Within rev-vdW-DF2, the band of the bend of OH bonded to Si (the 2nd highest in wavenumber of 3 such; one mode per cell) at the reacting site before the step Mg-O-H* + HfCl4 → Mg-O-HfCl3* + HCl (earlier: MgCp2 binds at O-H and loses Cp as CpH, then H2O replaces the grafted group's Cp with OH, releasing CpH) on α-cristobalite SiO2(101) with 4.9 single silanols per nm² (1.6 nm² cell) (remark: such values missed their lab check in r2SCAN+rVV10; other bonds also changed, which the equation doesn't show) is found to have a harm. freq. of 991 cm⁻¹.